DFT results

Crystal; Symmetry; Case; Method; Remark; Result
Y8Sb3Te4S; R-3m; W substituting for Sb, 1 in 6; r2SCAN; -; density of states within about 0.4 eV of the Fermi level 0.454 states/eV per atom
HfZr3O8; C222; neutral O vacancy (site 3 of 3), 36-atom cell, from the pure elements; r2SCAN+D3(BJ); doubtful: it includes the strain energy of another functional's geometry; formation energy 6.82 eV
Mg2Ti4CN; P-3m1; -; HSE06; doubtful: it includes the strain energy of another functional's geometry; formation energy -0.78 eV per atom
Ba2AlSnAs; P21/m; -; MACE-MPA-0 (machine-learned potential); -; bulk modulus 24 GPa
Mg3Al13; Amm2; neutral aluminum vacancy (site 7 of 7), periodic cell with 32 atoms; AM05; doubtful: the k-mesh, or the interpolation on it, may be too coarse; density of states within about 0.4 eV of the Fermi level 0.367 states/eV per atom
FeAl2B2; P4/mbm; neutral aluminum-on-iron antisite defect, 40 atoms per supercell, pure elements as reference; SevenNet-l3i5 (machine-learned potential); -; formation energy 2.44 eV
L12 Fe3Ni; Pm-3m; neutral iron vacancy, periodic cell with 32 atoms; r2SCAN; -; "mean outward shift of the defect site's first shell of neighbours -0.067 Å; largest shift of a host atom 0.128 Å"
LiBa2CuP2; P-6m2; (11-20) surface, 4.3 Å film; LDA; doubtful: it includes the strain energy of another functional's geometry; surface energy 0.64 J/m²